DFT results

Calculations on Fe incorporated on the In sublattice (FeIn) in zinc-blende InP in F-43m, #216 (charge -1, spin 2, about D2d symmetry, nucleus: In with 4 P at 2.54 to 2.57 Å, 4.13 Å from the atom with the most spin, mean of 8 alike) with HSE06 (remark: the isotropic part lacks core polarization) yield an A_iso(¹¹⁵In) of 11.1 MHz and an anisotropic ¹¹⁵In hyperfine interaction constant b (A∥ = a + 2b) of 0.61 MHz.